compound	system	method	remark	quadrupole coupling C_Q of ⁶⁷Zn [MHz]
amorphous InGaZnO4 of low density (5.24 g/cm³)	Zn atom (bonded to 4 O; 3.16 Å from the defect) at an O vacancy holding one H (charge -1; as H on metal; the missing O was bonded to 1 In, 1 Ga and 1 Zn; nearest metals In at 1.5 Å, Ga at 1.7 Å, Zn at 1.9 Å, Zn at 3.4 Å and Zn at 3.4 Å)	HSE06 on r²SCAN geometries	such values missed their lab check; a learned potential made the glass; metals trap two of the electrons, and in HSE06 such forms are almost never as stable as charge +1	-17.6